DFT results

a free-standing (101) film of 3 cation layers cut from polar orthorhombic (Pca21) ZrO2, polar axis c, bare, faces named by its polarization as cut by r²SCAN on r²SCAN+rVV10 geometries (remark: not checked against measurements) → bulk energy of the parent phase with respect to monoclinic P21/c bulk 50.0 meV per cation
the reaction Ti(cyclo[CCHCHCHCH])Cl3* → TiCl3* + cyclo[CCHCHCHCH]* on Si-terminated TiSi(210) (axes b < c < a) by RPBE//rev-vdW-DF2 (remark: a bond is so stretched that an adsorbate may be little more than its pieces) → intrinsic activation energy of the surface step, from the adsorbed reactant 0.02 eV
wurtzite AlN with 16.7% Yb on the cation sublattice, relaxed lattice parameters and positions (zero stress), one Al40Yb8N48 SQS, no configurational averaging by PBEsol (remark: the same calculation in r2SCAN+rVV10 missed its lab check) → kt² 12.2 %
zinc-blende SiGe, O_i center, an ordered alloy, charge 0, Cs symmetry, atom: the defect's O, with 1 Si and 1 Ge as neighbours by r²SCAN → single-atom spring constant k_max along the stiffest direction with all other atoms clamped 50.1 eV/Å², on-site force constant along the intermediate principal axis (all other atoms fixed) 5.20 eV/Å², on-site force constant along the softest direction (all other atoms fixed) 0.92 eV/Å²
gas-phase ion-pair formation e⁻ + MoCl3(NEt2) → MoCl2(NEt2)⁺ (rearranged) + Cl⁻ + e⁻ by r²SCAN-D4//ωB97X-D3(BJ) (remark: not checked against measurements) → 0 K thermochemical limit for the reaction 7.37 eV
the aqueous cleavage of the Ti-O bond of Ti(OH)3-OTi(OH)3 (a cluster model of TiO2) by acid hydrolysis with H3O⁺, 3 further explicit waters, etchant at 1 mol/L, hydrolysis by LC-ωPBE-D3(BJ)/SMD//B3LYP-D4 (remark: this method missed its lab check; the metal has fewer neighbors than in many solids, so may react far more easily than its film; the metal may hold too few waters; ωB97M-V's barriers on metals are below measured ones; forms with a further bridge, which can be much lower, were left out) → Gibbs free energy of activation ΔG‡ at 25 °C for the greatest climb from the reactants or any previously reached minimum 44.8 kJ/mol, lg(k/s⁻¹) per bond from Eyring theory at 25 °C and c(etchant) = 1 mol/L 4.9
alpha-Al2O3 (space group R-3c), interstitial Ru, net spin 1 μB at charge +3 and 0 μB at charge +2, in a metastable form at charge +2 by DD-r²SCAN (remark: such barriers missed their lab check, and real ones can be far lower) → ΔE_b for h⁺ capture (Marcus), initial charge state +2 1.09 eV
Ge, substitutional Gd dopant by HSE06 (remark: an unsure finite-size correction; not converged with the cell's size; spin-orbit coupling matters here, and is left out; a charge may not be stable; this method missed its lab check; 4f levels left out) → (+1/0) CTL above the VBM 0.04 eV, (+1/0) CTL below the CBM 0.72 eV, (0/-1) CTL above the VBM 0.13 eV, (0/-1) CTL below the CBM 0.63 eV
heavily gallium-doped silicon (Fd-3m, 3.12% of sites substituted, 1.5×10²¹ cm⁻³), periodic dopants in the neutral charge state, lattice vectors of the r2SCAN-relaxed undoped host, spin-orbit effects omitted by TASK on r²SCAN geometries (remark: not checked against measurements) → no. of itinerant holes per dopant atom 1
hcp Ru(0001) / one sheet of graphene / hcp Ru(0001) junction, bottom→top, matched at 13:16:13 surface cells, ≤ 0.5% strain, relative twists 14° then 14° between adjacent close-packed rows, zigzag edge direction of the sheet by r²SCAN+rVV10 (remark: an idealized interface; a layer is distorted or partly rebuilt) → interlayer spacing (between the graphene and the upper Ru) 2.55 Å, shortest C-Ru distance (between the graphene and the upper Ru) 2.20 Å
an isolated pair of neutral H and Cs atoms, lowest electronic state found, relative to the separate atoms by scalar-relativistic ωB97M-V (remark: not checked against measurements) → pair potential V(r) at r = 2 Å -1.405 eV
Al (space group Fm-3m), Mn_Al center by RPBE + defect scattering theory (remark: the functionals differ widely) → residual resistivity per atomic percent in the dilute limit 4.03 μΩ cm per at.%
orthorhombic HfO2(100)/amorphous Al2O3 stack, Al atom (bonded to 6 O at 1.91 to 2.01 Å; 1.0 Å into the amorphous Al2O3 from the interface) in a stack by HSE06 ΔSCF (remark: atoms' shifts narrowly missed their lab check; one small model of the interface; the frozen core made Al's shifts 12% off in test molecules) → ΔE_B(Al 2p) referenced to the average line position inside the a-Al2O3 layer 0.32 eV
an isolated pair of neutral Y and Ba atoms, lowest electronic state found by scalar-relativistic r²SCAN → E(HOMO) at a distance of 2.4 Å -2.65 eV, E(HOMO) at a distance of 2.6 Å -2.69 eV, E(HOMO) at a distance of 2.8 Å -2.58 eV
anatase TiO2 with 1 Ga for Ti and 1 V for Ti in 8 formula units, lowest arrangement found, stress-free, space group P-42m by r²SCAN+rVV10 (remark: not checked against measurements) → lattice constant along the shortest axis 3.750 Å, second-longest lattice constant 3.750 Å, longest cell parameter 9.567 Å, V_f.u. 33.63 Å³, largest atomic shift from an ideal position 0.07 Å
Ag_Si substitutional defect at the (110) twin boundary in MnP-type NiSi, substitutional at the most open Si site, one solute per 0.68 nm² by r²SCAN (remark: not checked against measurements) → solute segregation energy, referenced to a substitutional site in bulk NiSi (negative values favour segregation) -0.11 eV
H2S adsorbed at the bare (100) facet of MgO, undissociated, 0.71 molecules/nm² by rev-vdW-DF2//r²SCAN+rVV10 (remark: not checked against measurements; at best metastable, as a reacted form is lower in r2SCAN+rVV10) → adsorption energy E_ads (negative = exothermic) -0.31 eV
Y–Ir pair (neutral atoms, isolated), lowest state found, impact parameter b = 0, vs. E_cm by scalar-relativistic LDA (remark: not checked against measurements; lacks spin-orbit coupling, which matters here) → minimum approach distance at an energy of 1 eV 1.636 Å, minimum approach distance at an energy of 3 eV 1.602 Å, minimum approach distance at an energy of 10 eV 1.514 Å, minimum approach distance at an energy of 30 eV 1.371 Å, minimum approach distance at an energy of 100 eV 1.158 Å
4H-SiC (space group P6_3mc), Fe_i center, 4H phase, neutral defect, spin magnetic moment 2 μ_B, defect density 1×10^20 cm^-3 by r²SCAN + T-matrix and Boltzmann transport (remark: this method missed its lab check; leaves out scattering by the defect's spin or reorientation; rough, as an atom is too loosely held to be harmonic) → ⟨τ_ph-def⁻¹⟩ at 2 THz 1.1 ns⁻¹, ⟨τ_ph-def⁻¹⟩ at 3 THz 8.5 ns⁻¹, ⟨τ_ph-def⁻¹⟩ at 4 THz 80 ns⁻¹, ⟨τ_ph-def⁻¹⟩ at 6 THz 280 ns⁻¹, ⟨τ_ph-def⁻¹⟩ at 8 THz 150 ns⁻¹, ⟨τ_ph-def⁻¹⟩ at 12 THz 150 ns⁻¹
an O vacancy near the interface of amorphous HfO2 on monolayer WS2, 1.1 Å into the amorphous HfO2 from interface 1, at a site bonded to 2 Hf, Fermi level at the VBM of monolayer WS2, against O2 molecules by HSE06+D3(BJ) (remark: one site in one model; not checked against measurements) → defect formation energy E_f for q = +1 3.51 eV
1L-In2S3 (α-In2Se3 type), at -4% biaxial strain, in a form with sixfold metals and the middle anion moved along a lattice vector, on the polar form's lattice by PBEsol (remark: not checked against measurements) → relative energy (polar phase set to zero) -141.30 meV per 5-atom cell
clean Si(001)-(2×1) surface, band of the Ge-Si stretch of SiH2 bonded to C and Ge (mixed with the motion of the slab's own bonds; one mode per cell) at the reacting site after the step SiH3CH3(g) → SiH2CH3* + H* (at the two atoms of one dimer (bare Si and bare Ge)), computational cell 2.4 nm² in area by rev-vdW-DF2 (remark: the product may have lower forms) → average length of the bonds undergoing the stretching vibration 2.393 Å
gallium nitride GaN, H_i–Li_Ga center, spin-polarized, total moment 1 μB at charge state 0 and 0 μB at charge state -1 by DD-r²SCAN (remark: such barriers missed their lab check, and real ones can be far lower) → classical barrier to electron trapping by the defect in charge state 0, from configuration-coordinate curves 1.38 eV
Al(CH3)I2(ads) → AlI2(ads) + CH3(ads) on Al3Ti(110) with Al termination by harmonic transition-state theory on r²SCAN+rVV10//rev-vdW-DF2 (remark: the same calculation in rev-vdW-DF2 missed its lab check on barriers) → log10 of the forward rate constant in s⁻¹ at 200 °C 9.0, log10 of the forward rate constant in s⁻¹ at 300 °C 9.5, log10 of the forward rate constant in s⁻¹ at 400 °C 9.9, log10 of the reverse rate coefficient in s⁻¹ per surface site at 300 °C, for unit coverages of the reacting species 11.5, log₁₀ of the surface reaction probability per collision from the gas phase at 300 °C 0.0
amorphous HfO2 on amorphous InGaZn4O7, model's 2 O atoms bonded to two Zn and one In in the amorphous InGaZn4O7 in a stack by PBEsol on HSE06 geometries (remark: atoms' shifts narrowly missed their lab check; one small model of the interface) → mean O 1s chemical shift (initial state) from the average binding energy in the bulk-like region of the amorphous InGaZn4O7 -0.58 eV, min ΔE_B(O 1s, initial state) relative to the amorphous InGaZn4O7 interior mean -0.88 eV, highest initial-state contribution to the oxygen 1s binding-energy shift relative to the mean line inside the a-InGaZn4O7 -0.28 eV
amorphous ternary oxide containing gallium and zinc in a mole ratio of 2 to 1, Zn atom (bonded to 5 O at 1.99 to 2.16 Å), non-defective cell, melt-quench realization 1 by HSE06 on r²SCAN geometries (remark: such values missed their lab check; a learned potential made the glass) → C_Q (e²qQ/h) of ⁶⁷Zn 17.8 MHz
bare (110) face of tungsten, tetrakis(dimethylamido)molybdenum adsorbed on a full inhibitor layer of acetylacetone (enol) (bound by Hacac → C5H7O2* + ½ H2; 2.7 per nm²), 1.48 nm² of surface per supercell by transition-state theory on rev-vdW-DF2//r²SCAN+rVV10 (remark: not checked against measurements; with estimated vibrations) → log10[k_des,mol (s⁻¹)] at 150 °C 12.2
bare Co(0001) surface relative to amorphous HfO2 with 6.7 OH nm⁻², initial uptake of tetrakis(dimethylamido)hafnium after the inhibitor 3-hexyne (100 Pa; a full layer wherever it stays), precursor pressure of 10 Pa by transition-state theory on r²SCAN+rVV10 (no better than guessing on published processes) (remark: this method missed its lab check on sticking probabilities; first steps on ideal surfaces, not a film's selectivity; one patch of a glass that a learned potential made; this approach missed its lab check on selectivity; uptake on Co(0001) is rough) → orders of magnitude by which uptake on Co(0001) is faster than on HfO2 at 150 °C -27.9, orders of magnitude by which uptake on Co(0001) is faster than on HfO2 at 250 °C -24.3, orders of magnitude by which uptake on Co(0001) is faster than on HfO2 at 350 °C -21.9
vacant La site on the La-terminated (111) facet of Al2La in the C15 structure, surface reconstruction not considered by RPBE (remark: not checked against measurements; another, rearranged cut of this plane is lower; this ideal face wouldn't be stable in equilibrium) → effective formation energy, measured from the perfectly stoichiometric bulk crystal at 300 °C 0.08 eV
zinc oxide ZnO, Vac_O–Vac_O center, spin-polarized, total moment 1 μB at charge state +1 and 0 μB at charge state 0 by DD-r²SCAN (remark: one charge is never the lowest (negative U); the pair isn't bound at some charges; such values missed their lab check) → vertical emission energy for radiative electron capture at charge state +1 0.16 eV, vertical photoionisation energy for electron release from charge state 0 2.23 eV, photon energy of vertical emission on hole capture at charge 0, if radiative 1.12 eV, vertical photoionization energy for hole emission from charge state +1 3.19 eV
the reaction AlH2(Me-amd)* → AlH2* + Me-amd* on Rh(111), Me-amd: N,N'-dimethylacetamidinate by rev-vdW-DF2 → aluminum-nitrogen distance in the activated complex (bond being broken) 2.69 Å, magnitude of the TS imaginary frequency with the slab atoms held fixed 133 cm-1, Q_ads^TS (Bader, net) 0.72 e, ZPE correction to E_a,fwd 0.02 eV
gas-phase dissociative ionization e⁻ + NtBu → (CH3)2CN + CH3⁺ + 2 e⁻, parent molecule: tert-butylnitrene by r²SCAN-D4//ωB97X-D3(BJ) (remark: not checked against measurements) → 0 K thermochemical limit for the reaction 10.76 eV